First-principles data

According to DFT-LDA, intermetallic Ni2GaSnAl (Cm, monoclinic) (remark: doubtful: it includes the strain energy of another functional's geometry) has an energy relative to the P2/m order of -13.73 meV/atom.
According to r2SCAN meta-GGA, strontium calcium lead telluride (SrCaPb2Te4) (Imma, orthorhombic) (Imma-ordered, unlike-pair fraction 46%) has an energy relative to the P2/m order of 0.067 meV/atom.
At the HSE06 hybrid DFT level, potassium rubidium silver oxide (KRb2Ag3O6) (C2/m, monoclinic) (C2/m-ordered, unlike-pair fraction 67%) shows an energy relative to the P2/m order of 0.154 meV/atom.
At the HSE06 hybrid DFT level, cadmium hafnium zirconium nitride (Cd2HfZrN4) (Cmmm, orthorhombic) (remark: doubtful: it includes the strain energy of another functional's geometry) shows an energy relative to the P2/m order of 246.7 meV/atom.